{"compound": "Zr3InN", "space_group": "#221", "system": "-3% uniaxial strain along [001]", "method": "BEEF-vdW", "uniaxial stress (+ tensile, − compressive) [GPa]": -1.409}